Simulation summary

crystal	space group	case	theory	remark	min(CBO, VBO) vs. cubic SiC (HSE06, most stable face) [eV]
ScHfTaO6	Pbcn	(010) surface, against: SiC	band alignment (HSE06, as a correction to r²SCAN)	from the mean of two faces 0.5 eV apart; about 0.4 eV less on a face of like energy	1.45